tetragonal Sr3SiO5 (I4/mcm); r²SCAN; particle elongation (Gibbs–Wulff construction) 1.07; flatness of the minimum-surface-energy crystal shape 1; percentage area of the main crystallographic form in the equilibrium habit 40 %; average surface energy of the equilibrium crystal shape 1.06 J/m2; formation energy E_f of 5 nm NPs -3.098 eV per atom; particle sphericity from the Wulff construction 0.94
monoclinic In2Sc3Te6 (C2/m); r2SCAN+rVV10; particle elongation (Gibbs–Wulff construction) 1.04; flatness of the minimum-surface-energy crystal shape 1.838; percentage area of the main crystallographic form in the equilibrium habit 39 %; average surface energy of the equilibrium crystal shape 0.38 J/m2; formation energy E_f of 5 nm NPs -0.958 eV per atom; particle sphericity from the Wulff construction 0.85
orthorhombic MgLi5 (Amm2); r2SCAN+rVV10; particle elongation (Gibbs–Wulff construction) 1.02; flatness of the minimum-surface-energy crystal shape 1.008; percentage area of the main crystallographic form in the equilibrium habit 37 %; average surface energy of the equilibrium crystal shape 0.61 J/m2; formation energy E_f of 5 nm NPs 0.088 eV per atom; particle sphericity from the Wulff construction 0.95
orthorhombic CuNi2Ti (Pmmn); r²SCAN; particle elongation (Gibbs–Wulff construction) 1.06; flatness of the minimum-surface-energy crystal shape 1.01; average surface energy of the equilibrium crystal shape 2.287 J/m2; formation energy E_f of 5 nm NPs -0.114 eV per atom; particle sphericity from the Wulff construction 0.96
Hg4CdSe5 (I-4m2); r2SCAN+rVV10; particle elongation (Gibbs–Wulff construction) 1; flatness of the minimum-surface-energy crystal shape 1.318; average surface energy of the equilibrium crystal shape 0.32 J/m2; formation energy E_f of 5 nm NPs -0.250 eV per atom; particle sphericity from the Wulff construction 0.91
trigonal Ca2BaO3 (P-3m1); r²SCAN; particle elongation (Gibbs–Wulff construction) 1.024; flatness of the minimum-surface-energy crystal shape 1; percentage area of the main crystallographic form in the equilibrium habit 97 %; average surface energy of the equilibrium crystal shape 0.50 J/m2; formation energy E_f of 5 nm NPs -2.913 eV per atom; particle sphericity from the Wulff construction 0.82
orthorhombic In9Ir4Sc11 (Cmmm); r2SCAN+rVV10; particle elongation (Gibbs–Wulff construction) 1; flatness of the minimum-surface-energy crystal shape 1.02; percentage area of the main crystallographic form in the equilibrium habit 31 %; average surface energy of the equilibrium crystal shape 1.51 J/m2; formation energy E_f of 5 nm NPs -0.516 eV per atom; particle sphericity from the Wulff construction 0.95
monoclinic Cu3Ni3U6Sb8 (C2); r²SCAN; particle elongation (Gibbs–Wulff construction) 1.1; flatness of the minimum-surface-energy crystal shape 1; average surface energy of the equilibrium crystal shape 1.159 J/m2; formation energy E_f of 5 nm NPs -0.377 eV per atom; particle sphericity from the Wulff construction 0.96
cubic HgLa3Br3 (Pm-3m); r2SCAN+rVV10; particle elongation (Gibbs–Wulff construction) 1; flatness of the minimum-surface-energy crystal shape 1; percentage area of the main crystallographic form in the equilibrium habit 81 %; average surface energy of the equilibrium crystal shape 0.618 J/m2; formation energy E_f of 5 nm NPs -1.349 eV per atom
B1 SrS; r2SCAN+rVV10; particle elongation (Gibbs–Wulff construction) 1; flatness of the minimum-surface-energy crystal shape 1; percentage area of the main crystallographic form in the equilibrium habit 100 %; average surface energy of the equilibrium crystal shape 0.57 J/m2; formation energy E_f of 5 nm NPs -2.347 eV per atom; particle sphericity from the Wulff construction 0.806
RbNi5Sb3 (Cmcm); r²SCAN; particle elongation (Gibbs–Wulff construction) 1.29; flatness of the minimum-surface-energy crystal shape 1; percentage area of the main crystallographic form in the equilibrium habit 19 %; average surface energy of the equilibrium crystal shape 0.816 J/m2; formation energy E_f of 5 nm NPs -0.052 eV per atom; particle sphericity from the Wulff construction 0.95
orthorhombic Nb3TiC4 (Cmmm); r²SCAN; particle elongation (Gibbs–Wulff construction) 1; flatness of the minimum-surface-energy crystal shape 1.047; average surface energy of the equilibrium crystal shape 1.61 J/m2; formation energy E_f of 5 nm NPs -0.580 eV per atom; particle sphericity from the Wulff construction 0.81
tetragonal UErN2 (P4/mmm); r²SCAN; particle elongation (Gibbs–Wulff construction) 1.07; flatness of the minimum-surface-energy crystal shape 1; percentage area of the main crystallographic form in the equilibrium habit 67 %; average surface energy of the equilibrium crystal shape 1.27 J/m2; formation energy E_f of 5 nm NPs -1.610 eV per atom; {001} Wulff area fraction 28.4 %
monoclinic ZnAu3Ba3 (C2/m); r2SCAN+rVV10; particle elongation (Gibbs–Wulff construction) 1.09; flatness of the minimum-surface-energy crystal shape 1.149; percentage area of the main crystallographic form in the equilibrium habit 26 %; average surface energy of the equilibrium crystal shape 0.61 J/m2; formation energy E_f of 5 nm NPs -0.505 eV per atom; particle sphericity from the Wulff construction 0.92
monoclinic Ti2Sc2N3 (C2/m); r²SCAN; particle elongation (Gibbs–Wulff construction) 1.18; flatness of the minimum-surface-energy crystal shape 1.01; percentage area of the main crystallographic form in the equilibrium habit 69 %; average surface energy of the equilibrium crystal shape 1.636 J/m2; formation energy E_f of 5 nm NPs -1.650 eV per atom; particle sphericity from the Wulff construction 0.82
La2Sn5 (Cmmm); r2SCAN+rVV10; particle elongation (Gibbs–Wulff construction) 1; flatness of the minimum-surface-energy crystal shape 1.017; percentage area of the main crystallographic form in the equilibrium habit 43 %; average surface energy of the equilibrium crystal shape 0.84 J/m2; formation energy E_f of 5 nm NPs -0.502 eV per atom; particle sphericity from the Wulff construction 0.94
In6ReO12 (R-3); r²SCAN; particle elongation (Gibbs–Wulff construction) 1.07
hexagonal TiS (P-6m2); r²SCAN; particle elongation (Gibbs–Wulff construction) 1; flatness of the minimum-surface-energy crystal shape 1.01; average surface energy of the equilibrium crystal shape 1.642 J/m2; formation energy E_f of 5 nm NPs -1.459 eV per atom; particle sphericity from the Wulff construction 0.95
tetragonal Mg2K3F7 (I4/mmm); r²SCAN; particle elongation (Gibbs–Wulff construction) 1; flatness of the minimum-surface-energy crystal shape 2.27; percentage area of the main crystallographic form in the equilibrium habit 55 %; average surface energy of the equilibrium crystal shape 0.38 J/m2; formation energy E_f of 5 nm NPs -3.421 eV per atom; particle sphericity from the Wulff construction 0.76
BaIr2O6 (R3); r²SCAN (remark: with most of the surface rearranged); particle elongation (Gibbs–Wulff construction) 1.14; flatness of the minimum-surface-energy crystal shape 1; percentage area of the main crystallographic form in the equilibrium habit 36 %; average surface energy of the equilibrium crystal shape 0.914 J/m2; formation energy E_f of 5 nm NPs -1.274 eV per atom; particle sphericity from the Wulff construction 0.95
trigonal Ta3C2 (P-3m1); r²SCAN; particle elongation (Gibbs–Wulff construction) 1; flatness of the minimum-surface-energy crystal shape 1.05; average surface energy of the equilibrium crystal shape 2.36 J/m2; formation energy E_f of 5 nm NPs -0.420 eV per atom; particle sphericity from the Wulff construction 0.85
rhombohedral GaBiTe2 (R3m); r²SCAN; particle elongation (Gibbs–Wulff construction) 1
hexagonal Al3NiY3Ge2 (P-62m); r²SCAN; particle elongation (Gibbs–Wulff construction) 1.27; flatness of the minimum-surface-energy crystal shape 1; percentage area of the main crystallographic form in the equilibrium habit 49 %; average surface energy of the equilibrium crystal shape 1.244 J/m2; formation energy E_f of 5 nm NPs -0.619 eV per atom; particle sphericity from the Wulff construction 0.95
monoclinic MoLuO4 (C2/c); r²SCAN; particle elongation (Gibbs–Wulff construction) 1.06; flatness of the minimum-surface-energy crystal shape 1.35; percentage area of the main crystallographic form in the equilibrium habit 22 %; average surface energy of the equilibrium crystal shape 1.06 J/m2; formation energy E_f of 5 nm NPs -2.787 eV per atom; particle sphericity from the Wulff construction 0.927